Calculations on the gas-phase protolysis Ru(Me-amd)2(CO)2 + HI → Ru(Me-amd)I(CO)2 + HMe-amd (HMe-amd: N,N'-dimethylacetamidine, Me-amd: N,N'-dimethylacetamidinate) with transition-state theory with Eckart tunneling on ωB97M-V//ωB97X-D3(BJ) (remark: this method missed its lab check on rates; overstated, as the saddle lies below the reactants; the pair may be trapped as a complex) yield a log10 of the rate constant in cm³ molecule⁻¹ s⁻¹ (100 °C, high-pressure limit) of -9.7, a log10 of the rate constant in cm³ molecule⁻¹ s⁻¹ (200 °C, high-pressure limit) of -10.3, a log10 of the rate constant in cm³ molecule⁻¹ s⁻¹ (300 °C, high-pressure limit) of -10.9 and a log10 of the rate constant in cm³ molecule⁻¹ s⁻¹ (400 °C, high-pressure limit) of -11.3.
Calculations on an O atom (bonded to 1 In and 2 Ga; 3.59 Å from the defect) at an O vacancy with one H 2.8 Å away (charge -1; as H on metal; the missing O was bonded to 3 Ga; the metals nearest to the vacant site are Ga at 1.5 Å, Ga at 1.7 Å, Ga at 2.2 Å, Ga at 3.2 Å and Ga at 3.3 Å) in a-InGaO (In:Ga = 1:5) with r2SCAN meta-GGA (remark: not checked against measurements; a learned potential made the glass; metals trap two of the electrons, and in HSE06 such forms are almost never as stable as charge +1; without the cell's charged background, about 0.2 eV higher per unit of positive charge; with the core hole its sign may differ) yield an initial-state O 1s binding-energy shift (relative to its element's mean in the defect-free film) of -0.61 eV and an initial-state O 1s binding-energy shift (relative to the same atom without the defect) of 0.25 eV.
With PBEsol on HSE06 geometries, we obtain for vanadium (V, which isn't a vacancy) on Si's site in beta-Si3N4 [P63/m] (charge -1, spin 1, about Cs symmetry, nucleus: N with 2 Si at 1.68 Å and 1 V at 1.88 Å, 1.88 Å from the atom with the most spin) an isotropic ¹⁴N hyperfine coupling a of -3.91 MHz, an axial ¹⁴N hyperfine coupling b (A∥ = a + 2b) of 0.34 MHz, a quadrupole coupling eQVzz/h of ¹⁴N of 1.06 MHz and a net spin on the atom (in its Voronoi cell) of 0.010 electrons.
With r2SCAN+rVV10, we obtain for the etch step *Al + *OH + HF(g) + HF(g) → *Al-F + HF(g) + H2O(g) (HF turning OH into H2O, with a second HF as the proton's relay) on AlN(10-10) with each topmost Al capped by one OH and each topmost N by one H (0.93 nm² cell) (remark: the surface is metastable, as it has a lower form; so low a frequency is only rough) a lower bound on the transition state's imaginary frequency of 122 cm-1.
With PBE0-D3(BJ)//ωB97X-D3(BJ), we obtain for the reactant complex (RC) of the protolysis SiH₂I₂(g) + HN(CH₃)₂(g) → SiHI₂N(CH₃)₂(g) + H₂(g) (singlet) (remark: not checked against measurements) an enthalpy at 298 K relative to the separated reactants of -37.8 kJ/mol.
Calculations on a Hf atom (bonded to 6 O at 2.00 to 2.31 Å and 1 F at 2.66 Å; bonded to the added F; 3.1 Å into the amorphous HfO2 from the interface) at an O vacancy with added F (charge +1; 0.5 Å into the amorphous HfO2 from the interface) in a stack of HfO₂ on (001)-oriented Si with HSE06 ΔSCF (remark: atoms' shifts narrowly missed their lab check; one small model of the interface; the frozen core made Hf's shifts 21% too large in test molecules) yield a core-level Hf 4f binding-energy shift (relative to the mean line inside the amorphous HfO2 without the defect) of 0.12 eV.
With rev-vdW-DF2, we obtain for the reaction CH3CH2OH* → CH3CH2O* + H* on Ru(0001) precovered with 0.6 cymene per nm² (1.59 nm² cell, cymene: p-cymene) (remark: this method missed its lab check on clean surfaces' barriers; the clean surface's cell may differ in width) an energy of the transition state less that on the clean surface, both relative to the gas of -0.12 eV.
With DFT-LDA, we obtain for Sc/P co-doped tetragonal Hf₀.₅Zr₀.₅O₂ (P42/nmc) with 6.25% Sc and 6.25% P on the cation sites (stress-free, one quasi-random Hf14Zr14Sc2P2O64 cell) (remark: not checked against measurements; the tetragonal cell is distorted, and is tetragonal only on average; the cell is held, and may deform if free) a mean optical permittivity of 5.17.